Hf2GeSiS2 in P-4m2
functional: DFT-PBEsol
lowest optical phonon frequency at Γ (imaginary shown as negative): 97.79 cm^-1

Ni₂OSe in R3̄m
functional: PET-OMat-S (machine-learned potential)
lowest optical phonon frequency at Γ (imaginary shown as negative): 132.1 cm^-1

thorium platinum silicide ThPt₂Si₂ in I4/mmm, fixed ThNi₂Si₂ cell
functional: PET-OMat-S (machine-learned potential)
lowest optical phonon frequency at Γ (imaginary shown as negative): 93.27 cm^-1

Ag2HgTiO4 in P-3m1
functional: MACE-MPA-0 (machine-learned potential)
lowest optical phonon frequency at Γ (imaginary shown as negative): 15.19 cm^-1